With a mean-field microkinetic model on r2SCAN+rVV10//rev-vdW-DF2 (worse than guessing on published processes), we obtain for thermal-mode ALD of RuAl, step 1 Ru(CO)₅, step 2 Al(CH₃)₃, step 3 H₂, on the Al-terminated RuAl(100) growth surface (doses: 10 Pa for 2 s then 100 Pa for 10 s then 100 Pa for 10 s, with 5 s purges) (remark: this model missed its lab check; growth from the precursor alone may be false; the model has no sink for the precursor's carbon, so any that stays limits growth; no growth of RuAl, with solid Al2O3 favoured; that may be false, as this functional puts deposition too far uphill; the co-reactant alone keeps depositing its own metal; not yet steady) a net Al gain per ALD cycle at a substrate temperature of 300 °C of 0.069 atoms/nm² and a net Ru gain per ALD cycle at a substrate temperature of 300 °C of 0.00 atoms/nm².

Calculations on the Al-terminated TiAl(110) surface (γ phase) exposed in turn to TiI₄, AlCl₃ and H₂ during thermal ALD of TiAl (doses: 10 Pa for 2 s then 100 Pa for 10 s then 100 Pa for 10 s, with 5 s purges) with a mean-field microkinetic model on r2SCAN+rVV10//rev-vdW-DF2 (worse than guessing on published processes) (remark: this model missed its lab check; saturation is unsure, as dense layers rebuild the surface; the slab's lower magnetic state isn't used; no growth of TiAl; that may be false, as this functional puts deposition too far uphill; not yet steady; the outcome rests on a by-product's vapour pressure, which is very unsure) yield a net Al gain per ALD cycle at a substrate temperature of 200 °C of -0.013 atoms/nm² and a net Ti gain per ALD cycle at a substrate temperature of 200 °C of -0.013 atoms/nm².

Calculations on thermal ALD of CuAl2 on Al-terminated θ-CuAl2(001) from [CuCl]3, then Al(CH3CH(CH2)CH3)3 (doses: 10 Pa for 2 s then 100 Pa for 10 s, with 5 s purges) with a mean-field microkinetic model on rev-vdW-DF2 (worse than guessing on published processes) (remark: this model missed its lab check; growth from the precursor alone may be false; saturation is unsure, as dense layers rebuild the surface; unlimited, CVD-like growth from an endless supply of gas, off the film's composition, with solid C favoured; the amount may depend on the film's assumed reach; the co-reactant alone keeps depositing its own metal) yield a net Al gain per ALD cycle at a substrate temperature of 300 °C of 7.8e+06 atoms/nm², a net Cu gain per ALD cycle at a substrate temperature of 300 °C of 84 atoms/nm², a net Al gain per ALD cycle at a substrate temperature of 400 °C of 7.2e+06 atoms/nm² and a net Cu gain per ALD cycle at a substrate temperature of 400 °C of 88 atoms/nm².

Calculations on thermal-mode ALD of Al₃Ta, step 1 TaBr₅, step 2 AlI₃, step 3 H₂, on the Al-terminated Al₃Ta(110) growth surface (doses: 10 Pa for 2 s then 100 Pa for 10 s then 100 Pa for 10 s, with 5 s purges) with a mean-field microkinetic model on RPBE//rev-vdW-DF2 (worse than guessing on published processes) (remark: this model missed its lab check; saturation is unsure, as dense layers rebuild the surface; no growth of Al3Ta; that may be false, as this functional puts deposition too far uphill; not yet steady) yield a net Al gain per ALD cycle at a substrate temperature of 100 °C of -0.026 atoms/nm² and a net Ta gain per ALD cycle at a substrate temperature of 100 °C of 0.00 atoms/nm².

Calculations on thermal-mode ALD of Al₃Ti, step 1 TiCl₄, step 2 Al(CH₃)₂Cl, step 3 H₂, on the Al-terminated Al₃Ti(110) growth surface (doses: 10 Pa for 2 s then 100 Pa for 10 s then 100 Pa for 10 s, with 5 s purges) with a mean-field microkinetic model on optB88-vdW//rev-vdW-DF2 (worse than guessing on published processes) (remark: this model missed its lab check; saturation is unsure, as dense layers rebuild the surface; no growth of Al3Ti; that may be false, as this functional puts deposition too far uphill) yield a net Al gain per ALD cycle at a substrate temperature of 100 °C of 0.00 atoms/nm² and a net Ti gain per ALD cycle at a substrate temperature of 100 °C of 0.00 atoms/nm².

Calculations on thermal ALD of NiAl on Al/Ni-terminated NiAl(110) from Ni(EtCp)2, then Al(CH3)2Cl, then H2 (doses: 10 Pa for 2 s then 100 Pa for 10 s then 100 Pa for 10 s, with 5 s purges) with a mean-field microkinetic model on r2SCAN+rVV10//rev-vdW-DF2 (worse than guessing on published processes) (remark: this model missed its lab check; growth from the precursor alone may be false; the model has no sink for the precursor's carbon, so any that stays limits growth; no growth of NiAl, with solid C favoured; that may be false, as this functional puts deposition too far uphill; not yet steady) yield a net Al gain per ALD cycle at a substrate temperature of 200 °C of 0.035 atoms/nm² and a net Ni gain per ALD cycle at a substrate temperature of 200 °C of 0.00 atoms/nm².

With a mean-field microkinetic model on rev-vdW-DF2 (worse than guessing on published processes), we obtain for thermal ALD of RhAl on Al/Rh-terminated RhAl(110) from Rh(C2H4)2Cp, then Al(CH3)3 (doses: 10 Pa for 2 s then 100 Pa for 10 s, with 5 s purges) (remark: this model missed its lab check; the model has no sink for the precursor's carbon, so any that stays limits growth; the cycles deposit an excess of the co-reactant's metal, with solid C favoured; the co-reactant alone keeps depositing its own metal) a net Al gain per ALD cycle at a substrate temperature of 400 °C of 12 atoms/nm² and a net Rh gain per ALD cycle at a substrate temperature of 400 °C of 0.00 atoms/nm².

With a mean-field microkinetic model on RPBE//rev-vdW-DF2 (worse than guessing on published processes), we obtain for ABC-type thermal Al₃Sc ALD on Al/Sc-terminated Al₃Sc(111) (A: Sc(acac)3, B: Al(CH₃)₂Cl, C: H₂) (doses: 10 Pa for 2 s then 100 Pa for 10 s then 100 Pa for 10 s, with 5 s purges, acac: acetylacetonate) (remark: this model missed its lab check; the model has no sink for the precursor's carbon, so any that stays limits growth; saturation is unsure, as dense layers rebuild the surface; etching, with solid C favoured; that may be false, as this functional puts deposition too far uphill; etching may be this functional's error) a net Al gain per ALD cycle at a substrate temperature of 200 °C of -2.3 atoms/nm² and a net Sc gain per ALD cycle at a substrate temperature of 200 °C of -0.75 atoms/nm².

Calculations on CoAl growth by thermal ALD (CoH(PF₃)₄ → Al(CH₃CH(CH₂)CH₃)3) on CoAl(110) with Al/Co termination (doses: 10 Pa for 2 s then 100 Pa for 10 s, with 5 s purges) with a mean-field microkinetic model on rev-vdW-DF2 (worse than guessing on published processes) (remark: this model missed its lab check; growth from the precursor alone may be false; no growth of CoAl, with solid AlF3 favoured; that may be false, as this functional puts deposition too far uphill; not yet steady) yield a net Al gain per ALD cycle at a substrate temperature of 200 °C of 0.00 atoms/nm², a net Co gain per ALD cycle at a substrate temperature of 200 °C of 0.0084 atoms/nm², a net Al gain per ALD cycle at a substrate temperature of 300 °C of 0.00 atoms/nm² and a net Co gain per ALD cycle at a substrate temperature of 300 °C of 0.029 atoms/nm².